Calculated properties

Compound; Symmetry; Case; Functional; Remark; Result
D022 TaAl3; I4/mmm; Ni substituting for Ta, 1 in 9; DFT-r2SCAN; -; density of states within about 0.4 eV of the Fermi level 0.198 states/eV per atom
FeCo2Ga; Fm-3m; Pd substituting for Co, 1 in 16; PBEsol+DMFT; -; "largest lasting moment of a d shell in the paramagnet 2.622 μB; largest instantaneous moment of a d shell 2.814 μB"
ordered Sn₀.₁₂₅Ge₀.₂₅Si₀.₆₂₅; P3m1; -; GFN1-xTB (tight binding); -; density of states within about 0.4 eV of the Fermi level 0.162 states/eV per atom
Hf₂TaS₅Te; Cm; 2D sheet, number of layers: 1; r2SCAN+D3(BJ)+SOC; -; density of states within about 0.2 eV of the Fermi level 0.345 states/eV per atom
V2W3C2N3; P3m1; Sb substituting for W (site 3 of 3), 1 in 12; GAM; doubtful: it includes the strain energy of another functional's geometry; substitution energy 4.8 eV
IrNi₂ (001); I4/mmm; 20.6 Å slab; DFT-PBEsol; -; surface energy 2.5 J/m2
TaWS₂Se₂; R3m; point defect Cl_{Se} (next to 3 W), site fraction 1/8; TM; doubtful: the average over energy may be far from the value at the Fermi level itself, and can even change the other way; density of states within about 0.4 eV of the Fermi level 0.402 states/eV per atom
In3Ga3SeTe5; Cm; neutral Ga-on-In antisite (site 1 of 3), 36-atom cell, from the pure elements; r2SCAN+D3(BJ)-ATM; -; formation energy 0.1 eV
ordered FeGe₀.₅Si₀.₅; P4/mmm; -; DFT-HSE06; doubtful: it includes the strain energy of another functional's geometry; formation energy 0.3 eV/atom
Mn₅Fe (100); Cmmm; 10.5 Å slab; MEAM (force field); -; surface energy 1.7 J/m2
ErNiC2; Amm2; -; DFT-PBEsol; -; "density of states within about 0.4 eV of the Fermi level 1.268 states/eV per atom; spin polarisation near the Fermi level -81.38 %; largest spin moment on one atom 2.574 μB"
IrRhP₄; Pc; -; DFT-HSE06; -; "median energy of the optical transitions 4.896 eV; energy of mixing from RhP2 and IrP2 in the P21/c structure -0.795 meV/atom"
CaY₂HfP₄; P2/m; point defect Nb_{Hf}, site fraction 1/4; PET-OMAD-S (machine-learned potential); -; substitution energy 1.6 eV
BaAg3In; I4mm; (100) surface, 5.0 Å film; DFT-r2SCAN; -; work function 3.2 eV
NiTe; R3m; -; HSE12s+SOC; -; "density of states within about 0.2 eV of the Fermi level 0.492 states/eV per atom; mean Fermi velocity 6.535 10⁵ m/s"
MgAg₂Cu; -; slab cut parallel to the (110) plane, thickness of about 11 Å, with substitution of the outermost Ag by Au; DFT-r2SCAN; -; density of states within about 0.2 eV of the Fermi level 0.288 states/eV per atom
TiCu₂ (101̄0); P6₃/mmc; 8.3 Å slab; DFT-r2SCAN; -; "density of states within about 0.2 eV of the Fermi level 0.726 states/eV per atom; spin polarisation near the Fermi level -3.30 %; largest spin moment on one atom 1.297 μB"
CoAsO₄; C2/m; 2D sheet, 2 ML; HSE06+D3; -; theoretical band gap 4.3 eV
NaSrBi; -; (10-10) film, about 7 Å thick (on the ordered crystal's own axes), with Ca for the outermost Sr; DFT-r2SCAN; -; electron affinity 3.0 eV
ordered GeTe₀.₂₅Se₀.₇₅; Pm3̄m; -; r2SCAN+rVV10; -; "shear modulus (Hill average) 49.55 GPa; Young's modulus (Hill average) 117.5 GPa; Poisson's ratio (Hill average) 0.186; longitudinal speed of sound in a polycrystal 4.654 km/s; transverse speed of sound in a polycrystal 2.891 km/s; elastic Debye temperature 333.9 K"
ordered Ba₀.₅Ca₀.₅O₁₀; I4/mmm; -; rev-vdW-DF2; -; volume 15 Å³/atom
CaMgP₂Te₆; R3; -; DFT (LDA); -; theoretical band gap 1.3 eV
Ga7As4Sb3; Cm; neutral Ga vacancy (site 3 of 7), 28-atom cell; DFT-r2SCAN; -; theoretical gap between filled and empty levels 0.000 eV
magnesium metavanadate; C2/m; -; DFT-r2SCAN; doubtful; electron effective mass 2.81 m_e
YRhAu₂; I4/mmm; -; DFT-r2SCAN; -; volume 18 Å³/atom
LiTiIrSi; F4̄3m; point defect Vac_{Si}⁰, 64-atom simulation cell; r2SCAN+rVV10; -; "theoretical widest gap near the Fermi level 0.377 eV; theoretical gap between filled and empty levels 0.000 eV"
ScHf₂N₃ (101̄0); P3̄m1; 11.0 Å slab; DFT-HSE06; -; density of states within about 0.2 eV of the Fermi level 0.214 states/eV per atom
cesium hexachlororuthenate (110); Fm3̄m; 14.3 Å slab; DFT-r2SCAN; -; ionization potential 6.0 eV
Ca2Ir2GaAl; C2/c; Au substituting for Ir, 1 in 8; optB88-vdW; doubtful: it includes the strain energy of another functional's geometry; substitution energy -0.2 eV
LaFe₂Si (112̄0); R3̄m; 4.0 Å slab; DFT-PBEsol; -; surface energy 1.8 J/m2
RbH3O2; Cc; P substituting for O (3-fold site), 1 in 12; PBEsol+SOC; -; "net spin moment of the cell 1 μB; largest spin moment on one atom 0.350 μB; largest orbital moment on one atom, in size 0.009 μB"
ordered Hf₀.₅Ti₁.₅CN (110); P4mm; 10.9 Å slab; HISS; -; density of states within about 0.2 eV of the Fermi level 0.187 states/eV per atom